First-principles data

CO adsorbed on bare TaC(100), coverage 0.78 per nm², intact; RPBE; d_min(C_ads-Ta_surf) 2.17 Å
amorphous Si3N4 terminated with 4.3 F atoms and 4.3 NH groups per nm², etch step (*N)3SiF + CF4(g) → (*N)2SiF2 + *N(CF3) (CF4 breaking the Si-N back bond), Si site with initial bond lengths Si-F 1.58 Å and Si-N 1.73, 1.77, 1.80 Å, breaking the 1.73 Å bond, 1.16 nm² cell; rev-vdW-DF2//r2SCAN+rVV10 (remark: not checked against measurements; its edge-sharing tetrahedra may be unusually reactive; one patch of a glass that a learned potential made; one site of one small amorphous model; the surface is metastable, as it has a lower form); reaction energy from separated reactants to product 0.66 eV
bare NiAl(110) surface, ordered monolayer of the carboxylic acid C12H24O3 (R-COOH → RCOO* + ½ H2, R = 11-hydroxyundecyl), Γ = 3.46 molecules nm⁻², 2/cell; optB88-vdW on rev-vdW-DF2 geometries (remark: not checked against measurements); monolayer formation energy per molecule from the uncoated substrate and the vapor (negative values favorable) -2.96 eV
fluorinated monoclinic HfO2(-111) with a surface F density of 18.3 × 10¹⁴ cm⁻², F atom (bonded to Mo; F-Mo 1.82 Å; one of 4 alike) of intact adsorbed MoF6, adsorbate coverage of 0.76 per nm²; r2SCAN+rVV10 (remark: the surface is metastable, as it has a lower form; a bond of the surface opens); vertical offset Δz from the highest non-H atom of the pre-adsorption surface 1.4 Å
reaction Co(iPr-amd)2* → Co(CH3CH(CH3)NC(CH3)NC(CH3)CH3)(iPr-amd)* + H* on Co/Si-terminated CoSi(100) precovered with 0.6 iPr-amd per nm², 1.56 nm² cell, iPr-amd: N,N'-diisopropylacetamidinate; rev-vdW-DF2 (remark: DFT didn't follow the whole path); r(C···H) of the scissile bond in the transition structure 1.69 Å; abs(ν_imag) at the TS, rigid slab 811 1/cm; net QTAIM charge on the adsorbate in the transition state -0.88 e; ZPE correction to Ea,fwd -0.19 eV
acetic acid adsorbed on bare rutile GeO2(110), coverage 0.93 per nm², reacted: split into C2H3O2 (on Ge) and H (on O), 1 O-H bond opened; rev-vdW-DF2//r2SCAN+rVV10 (remark: depends on the slab's thickness; other products may be lower); energy change on reactive adsorption of the gas-phase molecule (negative if exothermic) -2.24 eV
orthorhombic Pd3Be (Cmcm), single-crystalline, (001) top surface, in-plane current with I ⟂ [100], specularity parameter p = 0 at all surfaces; r2SCAN + a Boltzmann size-effect model (remark: not checked against measurements; its bulk resistivity comes from a calculation that missed its lab check); square-wire resistivity at 295 K and 5 nm linewidth 33.9 μΩ·cm; square-wire resistivity at 295 K and 10 nm linewidth 19.4 μΩ·cm; square-wire resistivity at 295 K and 20 nm linewidth 12.2 μΩ·cm
amorphous In-Ga-Zn oxide (In:Ga:Zn = 2:3:1), Ga atom (bonded to 5 O; to 4 O without the defect; 2.74 Å from the defect) at an O vacancy with one H 6.0 Å away (charge -1; as H on metal; the missing O was bonded to 1 In and 2 Ga; the metals nearest to the vacant site are In at 2.0 Å, Zn at 2.3 Å, Ga at 2.5 Å, Ga at 3.0 Å and In at 3.1 Å); r2SCAN meta-GGA (remark: not checked against measurements; a learned potential made the glass; it may ionize in a larger cell; metals trap two of the electrons, and in HSE06 such forms are almost never as stable as charge +1; without the cell's charged background, about 0.2 eV higher per unit of positive charge; with the core hole its sign may differ); initial-state Ga 1s core-level shift (CLS) from the mean Ga binding energy in the defect-free film 0.35 eV; Ga 1s binding energy shift without final-state effects, relative to the same atom in the absence of the defect 0.36 eV
Ge(GeH3)(SiH3)2-H + HO2⁻ reaction (Ge-H oxidation in water, cluster model of SiGe), 3 additional explicit water molecules, 1 M etchant, single-step oxidation; PBE0-D3(BJ)/SMD//B3LYP-D4 (remark: this method missed its lab check; ωB97M-V's barriers for Ge and SiGe are far above those from measured etch rates); Gibbs free energy of activation ΔG‡ at 25 °C for the greatest climb from the reactants or any previously reached minimum 104.4 kJ mol⁻¹; log10(k_Eyring/s⁻¹) per bond at 25 °C with 1 mol/L etchant -5.5
cubic AlSb (F-43m), Sr dopant on an Al site (Sr(Al)); r2SCAN+rVV10; number of singly occupied orbitals in the +1 charge state 0.0; number of singly occupied orbitals in the 0 charge state 1; number of singly occupied orbitals in the -1 charge state 0.0
amorphous indium-zinc oxide (1:2 In:Zn), O atom (bonded to 1 In and 3 Zn; 3.19 Å from the defect) at an O vacancy holding one H (charge +1; as H on metal; the missing O was bonded to 5 Zn; nearest metals Zn at 1.9 Å, Zn at 2.0 Å, Zn at 2.1 Å, Zn at 2.4 Å and Zn at 2.5 Å); r2SCAN meta-GGA (remark: such values missed their lab check; a learned potential made the glass); ¹⁷O NMR quadrupolar coupling parameter C_Q 1.46 MHz; electric field gradient asymmetry parameter 0.78
single W adatom on the Mo_0.75Ag_0.25 top layer of Mo(110); transition-state theory on r2SCAN+rVV10 (remark: not checked against measurements; the adatom is metastable, as it's lower once it enters or rearranges the surface; the added element's arrangement is assumed; the prefactor is assumed, and may be tenfold off); rate constant kex(25 °C) per path for exchange with a surface atom 1.6e-17 s⁻¹; rate constant kex(100 °C) per path for exchange with a surface atom 1.2e-11 s⁻¹; rate constant kex(250 °C) per path for exchange with a surface atom 5.8e-05 s⁻¹; rate constant kex(400 °C) per path for exchange with a surface atom 0.29 s⁻¹
the reaction Co(CO)3(NO)* → Co(CO)2(NO)* + CO* on Si-terminated CoSi2(111) precovered with 5.4 I per nm², 1.12 nm² cell; rev-vdW-DF2 (remark: DFT didn't follow the whole path); r(Co···C) of the scissile bond in the transition structure 2.06 Å; abs(ν_imag) at the TS, rigid slab 78 1/cm; net QTAIM charge on the adsorbate in the transition state -1.95 e; ZPE correction to Ea,fwd -0.07 eV
exchange reaction NbF5(g) + BBr3(g) → NbBrF4(g) + BBr2F(g); PBE0-D3(BJ)//ωB97X-D3(BJ) (remark: not checked against measurements); 298 K activation enthalpy for the singlet channel measured from the separated-reactant asymptote 2.6 kJ mol⁻¹
cubic RuAl (Pm-3m), Cd dissolved, element-rich limits at μi = μi(pure element) or where a vacancy formation energy reaches zero, other compounds neglected; RPBE on r2SCAN geometries (remark: the same calculation in r2SCAN missed its lab check; this route is in doubt); activation energy for Ru-vacancy-mediated diffusion at equilibrium under Ru-rich conditions, referenced to the most stable site 3.62 eV; Ru-rich equilibrium activation enthalpy of diffusion via V_Al, with its most stable site as the zero of energy 5.57 eV; Al-rich equilibrium activation enthalpy of diffusion via V_Ru, with its most stable site as the zero of energy 2.35 eV; activation energy for Al-vacancy-mediated diffusion at equilibrium under Al-rich conditions, referenced to the most stable site 9.38 eV
zincblende GaP, P monovacancy complexed with a Te dopant on a P site (V(P)–Te(P)), charge 0, atom: Ga with 2 P at 2.40 Å, 1 Ga at 2.61 Å and 1 Te at 2.99 Å, 1.9 Å from the defect; PBEsol ΔSCF on r2SCAN geometries (remark: such values missed their lab check, which had only other elements; one k-point can split like atoms by about 0.3 eV); change in gallium 2p binding energy from its perfect-crystal value -0.03 eV
interfacial Ag in the Rh(111)/Si3N4(0001) coincidence interface (beta polymorph of Si3N4), 1.56 nm² of interface per solute atom, surface cell ratio 25:3, relative rotation 30°, residual Si3N4 strain 2% / 2%; DFT (PBEsol) (remark: not checked against measurements; an idealized interface, with no sites tried inside the Si3N4); impurity segregation energy from substitutional solution in bulk rhodium, energetically most favourable site (negative if bound) -0.98 eV
clean Al(111), band of the antisymmetric C-H stretch of CH3 bonded to N (2 modes per cell) at the reacting site after the step SiMe3(NMe2) → SiMe3* + NMe2*, cell area 1.1 nm²; DFT (PBEsol) (remark: such values missed their lab check in r2SCAN+rVV10; the product may have lower forms); intensity-weighted average harmonic wavenumber 2946 1/cm
individual niobium atom on otherwise adsorbate-free NiSi(010) (Pnma indexing, smallest lattice constant b); rev-vdW-DF2 (remark: the same calculation in r2SCAN+rVV10 missed its lab check on barriers; the adatom is only metastable, as it can enter the surface; the thin slab distorts; the surface is metastable, as it has a lower form); hopping diffusion barrier E_hop along the lowest-barrier direction 1.993 eV
TiSi2 (Cmcm), S trapped at a vacancy of Si, the lowest of the inequivalent Si sites; RPBE on rescaled r2SCAN geometries (remark: not checked against measurements; includes the vacancy's move to another kind of site); log₁₀ cv for 50% S trapping at 100 °C (cv in vacancies per host atom) -58.7; log₁₀ cv for 50% S trapping at 400 °C (cv in vacancies per host atom) -32.7; log₁₀ cv for 50% S trapping at 800 °C (cv in vacancies per host atom) -20.7
gas-phase dissociative ionization e⁻ + BCl(NMe2)2 → B(NMe2)2⁺ + Cl + 2 e⁻; CCSD(T)//ωB97X-D3(BJ) (remark: not checked against measurements); thermochemical onset at 0 K 10.14 eV
HfO2 (monoclinic, P21/c) with anion-site fractions of 1.56% N and 1.56% H, no applied stress or strain, modeled with a Hf32O62NH cell; r2SCAN+rVV10; mass density ρ 10.170 g/cm³; effective polar phonon frequency 353 1/cm
(0001) surface of α-quartz SiO2 at 9.7 F nm⁻², after substitution of 2.1 O nm⁻² by 2 F apiece, 1.44 nm² surface cell; RPBE//r2SCAN+rVV10; vacuum level offset between the modified and unmodified surfaces (modified minus unmodified), referenced to the bulk-like region of the slab 0.02 eV
reaction SiH4* + Br* → SiH3* + HBr* on Si-terminated Mo3Si(110) precovered with 7.4 Br per nm², surface cell area 1.35 nm²; RPBE//rev-vdW-DF2 (remark: the layer rearranges into a higher form than its reference, and a lower one may exist; an adsorbed state may be short-lived; the barrier may be too high, as the path starts above the reactants' lowest state; only an estimate, as no saddle converged); Ea,rev (from separately adsorbed products) 3.55 eV